Simulation summary

At the HSE06 level, CdFe15Ge7O32Ti [Cm] shows a ΔEf of -1.7 eV per atom. At the HSE06 level, CaNdAlO4 [P4/nmm] shows a ΔEf of -3.3 eV per atom. According to HSE06, Ga4O7Sr [P6_3/m] has a calculated direct band gap of 4.87 eV. According to r2SCAN, rubidium metavanadate (RbVO3) [Pbcm] has a shear modulus μ of 14 GPa and a Young's modulus of elasticity of 35 GPa. According to r2SCAN, Mg2CdAs2 [P63mc] has a calculated energy band gap of 0.7 eV. At the r2SCAN+U level, La2NiMnO6 [P21/c] shows a ΔEf of -2.8 eV per atom. According to r2SCAN+rVV10, Cs5HI4 [P4/m] has a volume per atom of 44 Å³ per atom. According to r2SCAN+rVV10, CsO4RbSc2 [P4/nmm] has a ρ of 4.27 g/cm³, a decomposition energy ΔEd (compound minus competing phases) of 24 meV/atom and an E_coh of 5.64 eV per atom.